compound, theory, remark, result
organosilicate glass (SiCOH) with CH2 as a quarter of its bridges, DD-PBE0 on r²SCAN+rVV10 cells, the glass is a bond-switching model, computed HOMO–LUMO gap including tail states 8.67 eV
amorphous indium tungsten zinc oxide with In:W:Zn = 3:1:2, r2SCAN, "a learned potential made the glass; not checked against measurements; this method's gaps are too narrow, to judge by measurements on In-Ga-Zn oxides; larger cells give narrower gaps", computed gap with band-tail states included 1.84 eV
amorphous In_1Sn_1O_x, HSE06, "a learned potential made the glass; not checked against measurements; this method's gaps are too narrow, to judge by measurements on In-Ga-Zn oxides; larger cells give narrower gaps", computed gap with band-tail states included 2.04 eV
hydrogenated amorphous silicon carbide (SiC:H) with 42% H, HSE06 on r²SCAN+rVV10 cells, the glass is a bond-switching model, computed HOMO–LUMO gap including tail states 3.70 eV
densified amorphous SiO2, HSE06 on r²SCAN+rVV10 cells, the glass is a bond-switching model, computed HOMO–LUMO gap including tail states 7.54 eV
amorphous indium gallium tin oxide with In:Ga:Sn = 1:1:1, DD-PBE0, a learned potential made the glass; not checked against measurements; larger cells give narrower gaps, computed gap with band-tail states included 3.37 eV
amorphous In-Ga-Sn oxide (In:Ga:Sn = 4:1:1), TASK, "a learned potential made the glass; not checked against measurements; this method's gaps are too narrow, to judge by measurements on In-Ga-Zn oxides; larger cells give narrower gaps", computed gap with band-tail states included 2.10 eV
amorphous indium hafnium zinc oxide with In:Hf:Zn = 3:1:2, DD-PBE0, a learned potential made the glass; not checked against measurements; larger cells give narrower gaps, computed gap with band-tail states included 3.22 eV
amorphous In_5Ge_1O_x, r2SCAN, "a learned potential made the glass; not checked against measurements; this method's gaps are too narrow, to judge by measurements on In-Ga-Zn oxides; larger cells give narrower gaps", computed gap with band-tail states included 1.26 eV
amorphous In2O3, DD-RSH-CAM (Thomas-Fermi range), "a learned potential made the glass; this method's gaps are too wide, to judge by measurements; larger cells give narrower gaps", computed gap with band-tail states included 3.32 eV
amorphous indium gallium zinc oxide with In:Ga:Zn = 4:2:3, DD-PBE0, a learned potential made the glass; larger cells give narrower gaps, computed gap with band-tail states included 3.07 eV
amorphous Ga_1Zn_5O_x, DD-RSH-CAM (Thomas-Fermi range), "a learned potential made the glass; this method's gaps are too wide, to judge by measurements; larger cells give narrower gaps", computed gap with band-tail states included 4.42 eV